Computed values

WMoIrNi [Pmmm] by DFT (LDA) → density of states within about 0.2 eV of the Fermi level 0.675 states/eV per atom, mean Fermi velocity 4.262 10⁵ m/s